With r²SCAN-D4/SMD//B3LYP-D4 with no outer waters, we obtain for the aqueous conversion of [Ti(C3H2O4)(OH)3(H2O)]⁻ (distorted octahedral, singlet, ligand bound by 2 carboxyl O) to [TiO(C3H2O4)(OH)(H2O)]⁻ (square pyramidal, singlet, ligand bound by 2 carboxyl O) (balanced by liquid water; ligand, in any protonation state: malonate) (remark: not checked against measurements) a ΔG⦵ at 25 °C of 9.8 kJ/mol. Calculations on the aqueous conversion of [Cu(C4H5O6)(H2O)5]⁺ (octahedral, doublet, ligand bound by 1 carboxyl O, protonated at alcohol O ×2 and carboxyl O) to [Cu(C4H5O6)(H2O)3]⁺ (octahedral, doublet, ligand bound by 2 alcohol OH and 1 carboxyl O, protonated at carboxyl O and coordinated alcohol O ×2) (balanced by liquid water; ligand, in any protonation state: L-tartrate) with r²SCAN-D4/SMD//B3LYP-D4 with no outer waters (remark: not checked against measurements) yield a ΔG⦵ at 25 °C of 11.3 kJ/mol. With r²SCAN-D4/SMD//B3LYP-D4 with no outer waters, we obtain for the aqueous conversion of [Ce(C2H4NO2)2(H2O)5]⁺ (tricapped trigonal prismatic, doublet, ligand bound by 2 amine N and 2 carboxyl O) to [Ce(C2H4NO2)2(H2O)4]⁺ (square antiprismatic, doublet, ligand bound by 2 amine N and 2 carboxyl O) (balanced by liquid water; ligand, in any protonation state: glycinate) (remark: not checked against measurements; Ce's f orbital was held fixed, which can move it by several kJ/mol) a ΔG⦵ at 25 °C of -6.1 kJ/mol. Calculations on the aqueous conversion of [Ce(HO2)2(H2O)5]⁺ (distorted tricapped trigonal prismatic, doublet, ligand bound by 2 O and 2 OH, protonated at coordinated O ×2) to [Ce(HO2)2(H2O)5]⁺ (dodecahedral, doublet, ligand bound by 2 O and 1 OH, protonated at O and coordinated O) (ligand, in any protonation state: peroxide) with PBE0-D3(BJ)/SMD//B3LYP-D4 with no outer waters (remark: not checked against measurements) yield a ΔG⦵ at 25 °C of 9.1 kJ/mol.